First-principles data

ordered Mg0.5Cd0.5O (space group Cm, No. 8), conduction electrons / HSE06+SOC / Seebeck coefficient at 300 K and a carrier concentration of 1e+18 cm⁻³: -338 μV K⁻¹ / Seebeck coefficient at 300 K and a carrier concentration of 1e+19 cm⁻³: -156 μV K⁻¹ / Seebeck coefficient at 300 K and a carrier concentration of 1e+20 cm⁻³: -43 μV K⁻¹